Relaxed structures from a DFT study of P on In's site near the interface of pseudomorphic In0.5Ga0.5As on InP(001)

They can include metastable forms and reference structures, such as a clean host or a free molecule. Learned potentials proposed many of the starting structures, and made any amorphous part.

A periodic cell (As56Ga24In71P41, charge -1, net moment 1 μB), relaxed in r2SCAN:
192
Lattice="11.8138 0 0 0 11.8138 0 0 0 35.5036" pbc="T T T"
As 4.373 1.568 0.766
As 10.279 1.567 0.766
As 1.531 4.335 0.766
As 7.438 4.334 0.766
As 4.373 7.475 0.766
As 10.28 7.474 0.767
As 1.531 10.241 0.766
As 7.438 10.242 0.767
In 0 -0.001 2.205
In 5.906 0 2.207
Ga 2.953 2.953 2.241
Ga 8.86 2.953 2.239
In 0 5.906 2.208
In 5.907 5.907 2.206
Ga 2.953 8.86 2.24
Ga 8.86 8.86 2.241
As 1.6 1.461 3.684
As 7.508 1.464 3.682
As 4.304 4.449 3.683
As 10.21 4.447 3.683
As 1.602 7.369 3.683
As 7.508 7.368 3.684
As 4.302 10.355 3.683
As 10.21 10.356 3.683
In -0.001 2.956 5.139
In 5.907 2.958 5.14
In 0 8.864 5.139
In 5.906 8.864 5.139
Ga 2.952 0.003 5.164
Ga 8.86 0.006 5.161
Ga 2.954 5.911 5.163
Ga 8.86 5.909 5.163
As 4.317 1.481 6.61
As 10.223 1.481 6.612
As 1.587 4.437 6.608
As 7.494 4.437 6.614
As 4.317 7.388 6.612
As 10.225 7.387 6.609
As 1.586 10.342 6.614
As 7.493 10.348 6.606
In 5.905 0.007 8.094
In 11.81 0.006 8.096
Ga 2.953 2.961 8.069
Ga 8.86 2.961 8.075
In 0.002 5.914 8.092
In 5.908 5.916 8.096
Ga 2.953 8.867 8.075
Ga 8.859 8.871 8.062
As 1.594 1.497 9.536
As 7.5 1.494 9.542
As 4.308 4.428 9.538
As 10.218 4.431 9.54
As 1.596 7.4 9.543
As 7.501 7.418 9.533
As 4.309 10.336 9.542
As 10.214 10.328 9.537
Ga 2.949 0.012 10.998
Ga 8.856 0.001 10.998
In 0.001 2.963 11.024
In 5.905 2.966 11.025
Ga 2.956 5.915 11.005
Ga 8.864 5.937 10.987
In 0 8.869 11.029
In 5.903 8.872 11.033
As 7.49 4.492 12.441
As 4.31 1.472 12.469
As 10.225 1.458 12.455
As 1.591 4.458 12.474
As 4.313 7.375 12.478
As 10.233 7.371 12.479
As 1.589 10.368 12.469
As 7.488 10.369 12.481
Ga 2.952 2.965 13.921
Ga 8.861 2.991 13.85
Ga 2.946 8.872 13.923
Ga 8.862 8.87 13.915
In 5.889 0.016 13.988
In 11.809 0.003 13.978
In 0.015 5.916 13.996
In 5.914 5.93 13.986
As 7.483 1.603 15.334
As 1.597 1.515 15.407
As 4.304 4.418 15.409
As 10.225 4.373 15.377
As 1.597 7.441 15.431
As 7.52 7.425 15.407
As 4.298 10.306 15.417
As 10.202 10.324 15.397
Ga 8.77 0.05 16.743
Ga 2.936 0 16.846
Ga 8.934 5.924 16.815
In 0.005 2.956 16.925
In 5.895 2.975 16.925
Ga 2.97 5.932 16.853
In 11.723 8.813 16.945
In 5.985 8.944 16.93
As 4.365 1.366 18.331
As 10.237 1.362 18.291
As 7.481 4.548 18.312
As 1.538 4.558 18.334
As 4.422 7.323 18.323
As 1.506 10.405 18.321
As 7.606 10.439 18.308
As 10.112 7.36 18.406
In 5.985 11.759 19.842
In 2.942 2.948 19.876
In 8.864 2.946 19.878
In 6.02 5.994 19.936
In 11.744 5.961 19.87
In 2.96 8.858 19.879
In 11.681 11.7 19.909
P 8.76 8.876 20.313
P 1.419 1.423 21.348
P 7.367 1.486 21.372
P 4.481 4.444 21.357
P 10.37 4.39 21.378
P 1.461 7.39 21.366
P 4.477 10.311 21.357
P 10.191 10.175 21.489
P 7.525 7.45 21.551
In 2.957 5.897 22.819
In 2.957 11.787 22.805
In 8.815 0.019 22.885
In 0.014 2.92 22.865
In 5.901 2.945 22.864
In 8.919 5.812 22.924
In 0.009 8.802 22.91
In 5.9 8.877 22.918
P 4.414 1.453 24.324
P 1.492 4.419 24.328
P 4.417 7.36 24.348
P 1.489 10.329 24.336
P 10.337 1.465 24.358
P 7.38 4.385 24.381
P 10.351 7.339 24.396
P 7.375 10.348 24.392
In 5.884 0.004 25.837
In 2.956 2.938 25.808
In 8.863 2.922 25.85
In 0.027 5.871 25.844
In 5.904 5.891 25.82
In 2.95 8.846 25.822
In 8.863 8.845 25.831
In 0.007 11.798 25.814
P 1.478 1.464 27.298
P 7.376 1.456 27.324
P 4.429 4.413 27.301
P 10.343 4.411 27.317
P 1.486 7.367 27.316
P 7.379 7.367 27.304
P 4.421 10.324 27.311
P 10.346 10.325 27.303
In 0.005 2.933 28.782
In 5.905 2.946 28.783
In 2.962 5.89 28.784
In 8.863 5.896 28.779
In 0.002 8.846 28.778
In 5.906 8.849 28.776
In 2.948 11.804 28.782
In 8.862 11.792 28.784
P 4.422 1.475 30.259
P 10.331 1.469 30.259
P 1.484 4.409 30.26
P 7.39 4.414 30.259
P 4.428 7.381 30.26
P 10.331 7.382 30.259
P 1.48 10.318 30.26
P 7.388 10.313 30.261
In 0.002 5.897 31.711
In 5.91 5.899 31.715
In 0 11.802 31.716
In 5.907 11.805 31.711
In 2.954 2.944 31.757
In 8.862 2.944 31.752
In 8.861 8.849 31.756
In 2.955 8.851 31.752
P 1.47 1.445 33.212
P 7.377 1.446 33.21
P 4.437 4.447 33.212
P 10.343 4.446 33.21
P 1.47 7.352 33.21
P 7.378 7.353 33.215
P 4.436 10.354 33.21
P 10.341 10.352 33.213
In 0 2.948 34.664
In 5.908 2.948 34.663
In 2.954 5.902 34.717
In 8.863 5.901 34.718
In 0.001 8.854 34.664
In 5.907 8.856 34.664
In 2.955 11.808 34.717
In 8.86 11.809 34.717

A periodic cell (As56Ga24In71P41, charge -2), relaxed in r2SCAN:
192
Lattice="11.8138 0 0 0 11.8138 0 0 0 35.5036" pbc="T T T"
As 4.375 1.564 0.764
As 10.282 1.564 0.766
As 1.534 4.331 0.766
As 7.441 4.331 0.764
As 4.374 7.47 0.766
As 10.282 7.47 0.765
As 1.534 10.237 0.764
As 7.439 10.239 0.767
In 5.91 -0.001 2.208
Ga 2.958 2.951 2.24
Ga 8.864 2.953 2.239
In 0.005 5.905 2.208
In 5.912 5.905 2.206
Ga 2.957 8.858 2.24
Ga 8.864 8.858 2.24
In 0.005 11.811 2.206
As 1.606 1.459 3.684
As 7.512 1.463 3.681
As 4.31 4.445 3.683
As 10.215 4.445 3.683
As 1.606 7.368 3.683
As 7.513 7.367 3.684
As 4.307 10.352 3.683
As 10.216 10.353 3.682
In 0.006 2.956 5.142
In 5.915 2.958 5.144
In 0.007 8.864 5.142
In 5.913 8.864 5.141
Ga 2.96 0.002 5.167
Ga 8.867 0.007 5.16
Ga 2.962 5.911 5.163
Ga 8.868 5.91 5.166
As 4.326 1.479 6.612
As 10.231 1.48 6.612
As 1.596 4.438 6.608
As 7.503 4.438 6.614
As 4.326 7.386 6.612
As 10.233 7.387 6.612
As 1.594 10.343 6.615
As 7.502 10.35 6.604
In 0.005 0.006 8.101
In 5.917 0.007 8.101
Ga 2.963 2.963 8.072
Ga 8.87 2.962 8.079
In 0.013 5.915 8.099
In 5.918 5.917 8.102
Ga 2.962 8.866 8.079
Ga 8.868 8.876 8.065
As 1.603 1.5 9.535
As 7.511 1.497 9.544
As 4.319 4.427 9.54
As 10.229 4.43 9.54
As 1.608 7.401 9.546
As 7.509 7.424 9.531
As 4.321 10.333 9.542
As 10.224 10.33 9.54
Ga 2.962 0.014 10.999
Ga 8.87 0.007 11.009
In 0.011 2.963 11.035
In 5.918 2.967 11.034
Ga 2.97 5.916 11.014
Ga 8.878 5.945 10.986
In 0.011 8.87 11.037
In 5.911 8.871 11.046
As 7.503 4.505 12.434
As 4.321 1.471 12.469
As 10.236 1.466 12.469
As 1.603 4.459 12.478
As 4.323 7.372 12.491
As 10.247 7.37 12.481
As 1.607 10.369 12.465
As 7.501 10.37 12.483
Ga 2.966 2.965 13.931
Ga 8.874 3.02 13.858
Ga 2.952 8.874 13.938
Ga 8.875 8.872 13.924
In 0.016 0 13.982
In 5.902 0.015 13.994
In 0.031 5.918 14.009
In 5.933 5.928 14.004
As 7.488 1.624 15.315
As 1.614 1.513 15.411
As 4.319 4.412 15.417
As 10.236 4.393 15.398
As 1.599 7.447 15.448
As 7.549 7.414 15.413
As 4.315 10.304 15.422
As 10.234 10.313 15.391
Ga 8.787 0.064 16.691
In 0.017 2.956 16.93
In 5.898 2.956 16.946
Ga 2.983 5.934 16.86
Ga 8.999 5.967 16.876
In 6.011 8.936 16.928
Ga 2.952 11.81 16.859
In 11.681 8.754 16.993
As 7.653 10.45 18.247
As 10.245 1.354 18.277
As 7.496 4.542 18.3
As 1.544 4.562 18.336
As 4.442 7.318 18.328
As 1.507 10.384 18.299
As 4.386 1.336 18.36
As 9.997 7.468 18.521
In 11.706 5.991 19.814
In 2.939 2.93 19.873
In 8.868 2.937 19.872
In 6.041 5.975 19.942
In 2.96 8.853 19.876
In 6.051 11.696 19.863
In 11.672 11.659 19.891
P 8.351 9.218 20.589
P 1.406 1.401 21.339
P 1.462 7.364 21.349
P 7.385 1.474 21.377
P 4.478 4.429 21.356
P 10.395 4.375 21.361
P 4.482 10.293 21.36
P 10.169 10.169 21.483
P 7.495 7.403 21.597
In 2.955 5.886 22.811
In 2.949 11.768 22.787
In 0.016 2.903 22.857
In 5.903 2.928 22.853
In 8.934 5.776 22.905
In 11.812 8.777 22.872
In 5.904 8.852 22.92
In 8.835 11.811 22.882
P 4.408 1.438 24.317
P 1.489 4.407 24.326
P 1.464 10.317 24.32
P 10.332 1.476 24.374
P 7.375 4.378 24.378
P 10.348 7.324 24.388
P 4.384 7.357 24.365
P 7.374 10.339 24.39
In 2.955 2.927 25.797
In 0.023 5.862 25.833
In 5.891 5.889 25.802
In 2.917 8.839 25.817
In 8.857 8.836 25.816
In 0 11.796 25.801
In 5.882 11.804 25.827
In 8.856 2.925 25.852
P 7.368 1.449 27.325
P 1.476 1.455 27.297
P 4.428 4.404 27.299
P 10.338 4.412 27.324
P 1.468 7.359 27.326
P 7.373 7.358 27.299
P 4.407 10.316 27.304
P 10.342 10.316 27.299
In 0.002 2.927 28.773
In 5.901 2.939 28.779
In 2.958 5.883 28.775
In 8.856 5.895 28.776
In 5.899 8.843 28.76
In 11.804 8.841 28.779
In 2.946 11.798 28.776
In 8.858 11.784 28.772
P 4.418 1.469 30.262
P 10.327 1.462 30.256
P 1.481 4.402 30.258
P 7.386 4.409 30.26
P 4.425 7.375 30.256
P 10.322 7.378 30.267
P 1.476 10.312 30.261
P 7.381 10.306 30.256
In 8.861 2.939 31.745
In 0 5.892 31.706
In 5.908 5.896 31.71
In 2.953 8.846 31.746
In 5.906 11.8 31.705
In 11.811 11.799 31.711
In 2.952 2.94 31.753
In 8.854 8.848 31.753
P 1.468 1.441 33.212
P 7.377 1.441 33.208
P 4.436 4.444 33.211
P 10.342 4.441 33.209
P 1.47 7.348 33.209
P 7.375 7.349 33.216
P 4.436 10.348 33.209
P 10.339 10.349 33.213
In 0.001 2.945 34.663
In 5.909 2.945 34.66
In 2.955 5.899 34.714
In 8.864 5.898 34.714
In 0.001 8.851 34.66
In 5.907 8.853 34.664
In 2.955 11.805 34.713
In 8.861 11.807 34.716

A periodic cell (As56Ga24In71P41), relaxed in r2SCAN:
192
Lattice="11.8138 0 0 0 11.8138 0 0 0 35.5036" pbc="T T T"
As 4.374 1.575 0.767
As 10.281 1.574 0.766
As 1.533 4.341 0.766
As 7.439 4.342 0.765
As 4.374 7.482 0.765
As 10.28 7.482 0.767
As 1.532 10.249 0.765
As 7.439 10.249 0.767
In 5.904 0 2.208
In 11.811 0 2.207
Ga 2.952 2.953 2.242
Ga 8.859 2.952 2.24
In 5.904 5.907 2.206
In 11.812 5.907 2.207
Ga 2.952 8.86 2.24
Ga 8.858 8.86 2.242
As 1.604 1.453 3.687
As 7.513 1.452 3.688
As 4.307 4.441 3.688
As 10.215 4.438 3.686
As 1.606 7.359 3.687
As 7.512 7.359 3.688
As 4.308 10.347 3.687
As 10.214 10.347 3.689
In 0.001 2.942 5.142
In 5.908 2.942 5.14
In 0.002 8.848 5.14
In 5.908 8.849 5.141
Ga 2.956 5.896 5.169
Ga 8.862 5.892 5.163
Ga 2.955 11.801 5.165
Ga 8.862 11.801 5.17
As 4.324 1.458 6.616
As 10.232 1.459 6.621
As 1.594 4.412 6.621
As 7.503 4.411 6.618
As 4.326 7.367 6.621
As 10.234 7.359 6.614
As 1.595 10.319 6.618
As 7.503 10.315 6.623
Ga 2.959 2.928 8.077
Ga 8.865 2.93 8.079
In 0.004 5.883 8.1
In 5.914 5.884 8.096
Ga 2.958 8.839 8.079
Ga 8.87 8.826 8.074
In 0.006 11.789 8.098
In 5.909 11.791 8.095
As 7.511 1.454 9.548
As 4.323 4.391 9.547
As 10.235 10.282 9.544
As 1.608 1.454 9.554
As 10.227 4.391 9.556
As 1.606 7.364 9.552
As 7.517 7.357 9.555
As 4.318 10.302 9.554
In 0.007 2.916 11.031
In 5.915 2.92 11.029
Ga 2.966 5.874 11.002
Ga 8.87 5.867 11.021
In 0.018 8.828 11.043
In 5.916 8.826 11.025
Ga 2.962 11.781 11.018
Ga 8.867 11.76 10.987
As 4.333 1.423 12.491
As 10.243 1.378 12.456
As 1.606 4.409 12.474
As 7.511 4.39 12.496
As 4.334 7.328 12.478
As 10.234 7.336 12.492
As 1.615 10.314 12.507
As 7.497 10.324 12.481
Ga 8.874 2.84 13.894
Ga 2.965 2.917 13.919
Ga 2.995 8.819 13.942
Ga 8.859 8.834 13.919
In 0.02 5.866 13.975
In 5.92 5.87 13.977
In 0.008 11.763 13.998
In 5.91 11.771 14.001
As 10.248 4.273 15.332
As 1.624 1.459 15.416
As 4.324 4.358 15.412
As 1.62 7.381 15.409
As 7.536 7.364 15.405
As 10.221 10.251 15.434
As 7.521 1.429 15.46
As 4.355 10.251 15.472
Ga 8.945 5.801 16.736
Ga 2.967 5.871 16.829
In 0.03 2.915 16.908
In 5.916 2.916 16.926
In 11.776 8.741 16.935
Ga 8.901 11.741 16.906
Ga 2.953 11.761 16.862
In 5.994 8.799 16.979
As 4.379 1.331 18.342
As 1.553 4.512 18.323
As 7.467 4.532 18.289
As 10.159 7.204 18.27
As 4.347 7.286 18.337
As 1.48 10.4 18.326
As 10.265 1.385 18.35
As 7.533 10.344 18.541
In 11.767 5.924 19.845
In 2.985 2.963 19.879
In 8.841 2.978 19.889
In 6 6 19.888
In 2.922 8.871 19.887
P 8.934 8.968 20.035
In 5.906 11.81 19.999
In 11.753 11.78 19.95
P 7.497 7.659 21.308
P 1.435 1.513 21.372
P 7.341 1.561 21.41
P 10.334 4.444 21.369
P 4.467 4.504 21.355
P 1.399 7.428 21.355
P 4.384 10.338 21.404
P 10.139 10.361 21.452
In 2.93 5.964 22.811
In 8.891 6.003 22.797
In 2.916 0.047 22.856
In 8.79 0.126 22.942
In 5.873 3.034 22.889
In 11.802 2.998 22.875
In 5.905 8.949 22.889
In 11.745 8.886 22.861
P 4.404 1.52 24.335
P 1.479 4.484 24.323
P 7.384 4.538 24.297
P 4.418 7.425 24.309
P 1.424 10.381 24.315
P 10.326 1.555 24.379
P 10.314 7.42 24.366
P 7.359 10.404 24.388
In 11.791 0.042 25.828
In 5.868 0.061 25.846
In 2.934 2.999 25.818
In 8.839 3.053 25.816
In 0 5.941 25.821
In 5.887 5.961 25.808
In 2.928 8.906 25.788
In 8.838 8.905 25.841
P 1.462 1.516 27.295
P 7.371 1.543 27.285
P 4.422 4.473 27.286
P 10.329 4.487 27.308
P 1.472 7.426 27.287
P 7.359 7.421 27.301
P 4.395 10.375 27.291
P 10.324 10.378 27.305
In 2.932 0.037 28.781
In 8.84 0.05 28.77
In 5.891 2.997 28.776
In 11.797 2.988 28.775
In 2.943 5.944 28.771
In 8.844 5.953 28.785
In 5.88 8.901 28.772
In 11.805 8.894 28.774
P 4.415 1.517 30.248
P 1.475 4.453 30.245
P 7.374 10.366 30.241
P 10.32 1.516 30.251
P 7.38 4.455 30.254
P 4.413 7.422 30.251
P 10.325 7.427 30.254
P 1.47 10.358 30.254
In 5.894 0.028 31.709
In 11.799 0.025 31.711
In 2.942 2.98 31.749
In 5.895 5.935 31.712
In 11.804 5.931 31.709
In 8.846 8.894 31.745
In 8.848 2.98 31.753
In 2.941 8.885 31.753
P 1.465 1.472 33.205
P 7.371 1.472 33.207
P 4.43 4.473 33.207
P 10.338 4.473 33.207
P 1.464 7.378 33.208
P 7.373 7.383 33.204
P 4.431 10.38 33.207
P 10.334 10.38 33.208
In 2.945 0.014 34.715
In 8.85 0.014 34.717
In 5.899 2.968 34.663
In 11.807 2.967 34.663
In 2.945 5.92 34.716
In 8.853 5.923 34.714
In 5.9 8.876 34.663
In 11.804 8.874 34.662

A periodic cell (As56Ga24In71P41), relaxed in r2SCAN:
192
Lattice="11.8138 0 0 0 11.8138 0 0 0 35.5036" pbc="T T T"
As 4.374 1.566 0.766
As 10.281 1.565 0.765
As 1.533 4.332 0.766
As 7.439 4.333 0.766
As 4.375 7.473 0.765
As 10.282 7.472 0.767
As 1.532 10.239 0.765
As 7.44 10.239 0.767
In 0.003 0.001 2.206
In 5.909 0.001 2.207
Ga 2.955 2.955 2.242
Ga 8.862 2.956 2.24
In 0.003 5.907 2.207
In 5.91 5.908 2.207
Ga 2.955 8.862 2.24
Ga 8.863 8.862 2.242
As 1.599 1.467 3.688
As 7.506 1.47 3.685
As 4.302 4.456 3.687
As 10.208 4.456 3.688
As 1.599 7.376 3.687
As 7.507 7.375 3.689
As 4.301 10.363 3.687
As 10.209 10.363 3.687
In 5.906 2.967 5.141
In 11.813 2.967 5.14
In 5.905 8.874 5.14
In 11.812 8.874 5.141
Ga 2.951 0.013 5.169
Ga 8.859 0.017 5.163
Ga 2.953 5.921 5.165
Ga 8.859 5.922 5.17
As 4.312 1.498 6.621
As 10.217 1.498 6.618
As 1.583 4.451 6.616
As 7.488 4.451 6.621
As 4.312 7.405 6.618
As 10.217 7.409 6.623
As 1.581 10.357 6.621
As 7.487 10.365 6.614
In 5.903 0.026 8.1
In 11.806 0.026 8.096
Ga 2.948 2.982 8.077
Ga 8.856 2.98 8.079
In 5.901 5.934 8.097
In 11.812 5.933 8.094
Ga 2.949 8.884 8.079
Ga 8.851 8.899 8.074
As 1.584 1.52 9.547
As 10.209 4.456 9.548
As 7.485 7.442 9.543
As 7.494 1.519 9.555
As 4.298 4.457 9.554
As 1.589 7.422 9.554
As 4.3 10.359 9.552
As 10.203 10.367 9.555
Ga 2.941 0.037 11.002
Ga 8.85 0.044 11.021
In 5.9 2.994 11.03
In 11.805 2.99 11.028
Ga 2.945 5.943 11.018
Ga 8.853 5.965 10.986
In 5.888 8.896 11.043
In 11.805 8.898 11.025
As 4.3 1.502 12.474
As 10.209 1.522 12.496
As 1.573 4.487 12.491
As 7.478 4.534 12.454
As 4.29 7.41 12.507
As 10.223 7.4 12.481
As 1.572 10.396 12.477
As 7.485 10.388 12.492
Ga 2.941 2.993 13.919
Ga 8.846 3.073 13.893
Ga 2.91 8.905 13.942
Ga 8.861 8.891 13.918
In 5.885 0.044 13.974
In 11.799 0.04 13.976
In 5.898 5.96 13.997
In 11.809 5.953 14
As 7.47 1.64 15.329
As 1.582 1.552 15.411
As 4.281 4.451 15.416
As 7.498 7.473 15.433
As 4.285 10.343 15.409
As 10.183 10.361 15.405
As 10.198 4.482 15.461
As 1.549 7.473 15.473
Ga 8.772 0.112 16.733
Ga 2.937 0.038 16.828
In 5.874 2.994 16.908
In 11.804 2.994 16.925
Ga 2.952 5.963 16.862
Ga 8.815 5.982 16.907
In 5.945 8.984 16.934
In 11.722 8.924 16.98
As 4.352 1.396 18.323
As 10.252 1.377 18.287
As 1.526 4.579 18.342
As 4.427 7.323 18.326
As 1.558 10.435 18.337
As 7.562 10.52 18.268
As 7.454 4.522 18.35
As 10.183 7.378 18.545
In 5.952 11.797 19.842
In 2.919 2.945 19.879
In 8.878 2.929 19.889
In 2.983 8.851 19.887
In 11.716 11.72 19.887
In 5.966 5.941 19.95
In 11.811 5.91 20
P 8.782 8.749 20.04
P 10.221 10.058 21.308
P 1.438 1.401 21.354
P 7.385 1.463 21.368
P 10.379 4.344 21.411
P 4.47 4.393 21.372
P 1.521 7.382 21.404
P 4.508 10.293 21.354
P 7.585 7.355 21.454
In 8.826 11.717 22.797
In 2.976 11.755 22.81
In 0.032 2.87 22.89
In 5.916 2.908 22.875
In 8.929 5.775 22.946
In 2.988 5.859 22.855
In 0 8.77 22.889
In 5.975 8.834 22.859
P 4.426 1.421 24.323
P 10.335 1.366 24.296
P 1.502 4.385 24.336
P 4.481 7.339 24.314
P 1.487 10.294 24.308
P 7.392 4.348 24.381
P 10.361 7.315 24.389
P 7.404 10.299 24.366
In 2.971 2.906 25.817
In 8.881 2.851 25.817
In 0.038 5.844 25.847
In 5.927 5.864 25.828
In 2.977 8.814 25.787
In 8.881 8.814 25.841
In 0.019 11.758 25.807
In 5.905 11.779 25.821
P 1.483 1.432 27.286
P 7.389 1.418 27.309
P 4.443 4.39 27.295
P 10.348 4.362 27.285
P 1.511 7.345 27.291
P 7.395 7.341 27.305
P 4.433 10.293 27.287
P 10.361 10.298 27.301
In 0.015 2.908 28.776
In 5.922 2.918 28.775
In 2.974 5.869 28.782
In 8.88 5.855 28.769
In 0.025 8.818 28.772
In 5.914 8.825 28.773
In 2.962 11.775 28.771
In 8.876 11.766 28.786
P 4.431 1.452 30.245
P 1.491 4.389 30.248
P 10.345 7.354 30.24
P 10.34 1.451 30.254
P 7.399 4.39 30.251
P 4.435 7.362 30.254
P 1.492 10.298 30.251
P 7.394 10.292 30.254
In 2.964 2.926 31.749
In 0.012 5.879 31.709
In 5.921 5.881 31.711
In 8.874 8.826 31.745
In 0.011 11.785 31.712
In 5.916 11.789 31.709
In 8.872 2.926 31.753
In 2.965 8.835 31.753
P 1.476 1.434 33.206
P 7.381 1.434 33.207
P 4.441 4.434 33.205
P 10.349 4.435 33.207
P 1.476 7.34 33.206
P 7.386 7.34 33.208
P 4.442 10.343 33.208
P 10.347 10.337 33.204
In 0.008 2.939 34.663
In 5.914 2.94 34.662
In 2.962 5.893 34.715
In 8.87 5.893 34.717
In 0.007 8.845 34.662
In 5.916 8.847 34.662
In 2.961 11.801 34.716
In 8.868 11.798 34.714

A periodic cell (As56Ga24In71P41, charge +1, net moment 1 μB), relaxed in r2SCAN:
192
Lattice="11.8138 0 0 0 11.8138 0 0 0 35.5036" pbc="T T T"
As 4.372 1.573 0.766
As 10.278 1.572 0.765
As 1.532 4.337 0.766
As 7.438 4.338 0.766
As 4.373 7.48 0.765
As 10.279 7.479 0.767
As 1.531 10.245 0.766
As 7.438 10.244 0.766
In 5.904 0.003 2.203
In 11.811 0.003 2.203
Ga 2.951 2.957 2.241
Ga 8.858 2.956 2.241
In 5.905 5.91 2.203
In 11.812 5.909 2.203
Ga 2.951 8.864 2.241
Ga 8.858 8.863 2.241
As 1.597 1.464 3.688
As 7.503 1.464 3.688
As 4.299 4.456 3.688
As 10.206 4.457 3.689
As 1.596 7.371 3.688
As 7.504 7.371 3.688
As 4.299 10.363 3.689
As 10.206 10.363 3.688
In 5.9 2.961 5.138
In 11.808 2.961 5.138
In 5.902 8.868 5.138
In 11.807 8.867 5.139
Ga 2.947 0.008 5.17
Ga 8.854 0.008 5.169
Ga 2.947 5.915 5.169
Ga 8.854 5.916 5.171
As 4.308 1.492 6.623
As 10.215 1.492 6.619
As 1.579 4.439 6.621
As 7.484 4.44 6.621
As 4.309 7.398 6.62
As 10.213 7.401 6.625
As 1.577 10.346 6.621
As 7.485 10.347 6.622
In 5.896 0.013 8.098
In 11.802 0.013 8.095
Ga 2.943 2.967 8.087
Ga 8.85 2.967 8.082
In 5.896 5.921 8.096
In 11.804 5.92 8.095
Ga 2.943 8.873 8.082
Ga 8.847 8.877 8.091
As 1.577 1.5 9.557
As 7.489 1.502 9.555
As 4.295 4.447 9.559
As 10.203 4.442 9.553
As 1.581 7.407 9.554
As 7.481 7.409 9.56
As 4.294 10.349 9.554
As 10.203 10.356 9.562
Ga 2.935 0.016 11.017
Ga 8.843 0.026 11.027
In 5.897 2.976 11.032
In 11.797 2.974 11.034
Ga 2.935 5.928 11.023
Ga 8.845 5.926 11.014
In 5.883 8.88 11.041
In 11.803 8.882 11.031
As 4.296 1.49 12.478
As 10.2 1.505 12.502
As 1.564 4.47 12.494
As 7.476 4.477 12.492
As 4.28 7.401 12.504
As 10.213 7.388 12.481
As 1.568 10.374 12.496
As 7.478 10.37 12.49
Ga 2.933 2.975 13.928
Ga 8.851 8.873 13.928
In 5.883 0.027 13.978
In 11.787 0.024 13.987
Ga 8.837 3.002 13.955
In 5.885 5.94 13.989
In 11.793 5.935 13.997
Ga 2.917 8.887 13.965
As 1.573 1.537 15.413
As 7.474 1.542 15.408
As 4.276 4.434 15.411
As 7.458 7.472 15.418
As 4.293 10.337 15.424
As 10.158 10.357 15.411
As 10.186 4.47 15.466
As 1.539 7.447 15.469
Ga 2.943 0.037 16.84
In 5.869 2.974 16.908
In 11.792 2.976 16.932
Ga 2.943 5.939 16.864
Ga 8.767 5.97 16.878
Ga 8.723 11.787 16.882
In 5.971 9.008 16.979
In 11.749 8.954 16.95
As 4.37 1.377 18.331
As 10.23 1.372 18.292
As 1.542 4.539 18.338
As 7.449 4.508 18.338
As 4.394 7.34 18.292
As 1.566 10.441 18.338
As 10.177 7.395 18.466
As 7.658 10.293 18.465
In 5.993 11.745 19.827
In 2.954 2.942 19.902
In 8.88 2.934 19.91
In 5.941 5.956 19.884
In 2.976 8.846 19.906
In 11.751 11.769 19.875
In 0.003 5.911 19.966
P 9.585 8.083 20.689
P 7.532 7.468 21.347
P 10.23 10.15 21.315
P 4.469 10.338 21.346
P 1.435 1.442 21.367
P 7.35 1.485 21.353
P 4.478 4.436 21.368
P 10.355 4.388 21.399
P 1.492 7.403 21.399
In 2.978 5.899 22.848
In 2.968 11.8 22.828
In 8.791 11.78 22.811
In 0.012 2.922 22.888
In 5.909 2.942 22.876
In 8.884 5.86 22.902
In 0.016 8.845 22.911
In 5.946 8.922 22.856
P 10.334 1.401 24.292
P 4.425 1.461 24.327
P 1.498 4.42 24.327
P 4.492 7.371 24.294
P 1.51 10.337 24.337
P 7.389 4.395 24.356
P 10.351 7.357 24.367
P 7.403 10.333 24.373
In 5.902 0 25.828
In 2.962 2.942 25.821
In 8.88 2.9 25.806
In 0.024 5.882 25.832
In 5.925 5.892 25.825
In 2.994 8.839 25.796
In 8.883 8.836 25.845
In 0.014 11.793 25.818
P 1.48 1.465 27.288
P 7.392 1.459 27.297
P 4.44 4.421 27.29
P 10.348 4.396 27.279
P 1.508 7.371 27.279
P 7.391 7.367 27.302
P 4.44 10.323 27.292
P 10.355 10.327 27.3
In 0.009 2.938 28.777
In 5.918 2.946 28.773
In 2.967 5.896 28.779
In 8.875 5.881 28.768
In 0.024 8.844 28.767
In 5.916 8.85 28.779
In 2.958 11.8 28.772
In 8.87 11.799 28.782
P 4.431 1.476 30.241
P 1.489 4.413 30.246
P 7.398 4.412 30.249
P 10.345 7.377 30.235
P 1.49 10.319 30.249
P 10.338 1.475 30.252
P 4.432 7.384 30.252
P 7.396 10.318 30.252
In 2.961 2.945 31.746
In 0.007 5.898 31.707
In 5.916 5.899 31.709
In 8.873 8.846 31.742
In 0.006 11.804 31.709
In 5.912 11.808 31.707
In 8.867 2.945 31.752
In 2.961 8.853 31.752
P 1.474 1.448 33.205
P 7.379 1.448 33.206
P 4.44 4.449 33.204
P 10.347 4.45 33.206
P 1.473 7.355 33.206
P 7.384 7.355 33.205
P 4.44 10.358 33.207
P 10.346 10.353 33.204
In 0.003 2.95 34.659
In 5.909 2.95 34.66
In 2.957 5.903 34.712
In 8.864 5.904 34.714
In 0.003 8.856 34.66
In 5.912 8.857 34.658
In 2.956 11.811 34.714
In 8.863 11.809 34.712
